crystal	symmetry	case	theory	result	measured
I1 O2 Ra1 Sb1	Cmcm	-	r2SCAN+rVV10	formation enthalpy -2.05 eV atom⁻¹	-
Al1 Cu1 S4 Sn1	Imma	-	a learned potential, Reuss's bound at 300 K, on a structure that the potential relaxed and DFT didn't	Reuss-averaged bulk modulus BR at 300 K (ML potential) 87.2 GPa	-
chalcopyrite CuGaTe2	I-42d	-	DD-r2SCANH with spin-orbit coupling	calculated band gap Eg 1.00 eV	band gap 1.24 eV (chalcopyrite)
La6 O12 Os1	R3̄	-	DFT-r2SCAN	mean atomic volume 16.0 Å³ per atom	-
CuGa2AsTe2	I-4m2	-	r2SCAN+rVV10	net magnetic moment μ 0.00 Bohr magnetons per atom	-
Cr1 Mn1 Ti1(011)	Amm2	-	DFT-r2SCAN	surface formation energy 2.20 J m-2	-
Mg1 O4 Ru1	P2/c	-	DFT-r2SCAN	G 67 GPa; Young's modulus (Y) 174 GPa	-
CrAl3	I4/mmm	compare: mixture	RPBE	volume V from the Hammer–Hansen–Nørskov functional (RPBE) 15.00 Å³ per atom; E_form (GGA-RPBE) -0.163 eV atom⁻¹; maximum local magnetic moment (RPBE) 2.17 μ_B	CrAl3 (phase not stated): formation enthalpy -12 kcal/mol (298 K)